Calculated properties

According to r2SCAN+rVV10, the reaction O-SiH2(OH)* + H2O → O-SiH(OH)2* + H2 (co-reactant's ligand exchange; following O-H* + SiH2(NEt2)2 → O-SiH2(NEt2)* + HNEt2 and then O-SiH2(NEt2)* + H2O → O-SiH2(OH)* + HNEt2; the grafted Si is bonded to one O of the surface) on α-cristobalite SiO2(101) with 4.9 single silanols per nm² (1.63 nm² cell) (remark: charges from the smooth valence density) has a Bader atomic charge on the reacting Si centre at the saddle point of 3.03 e.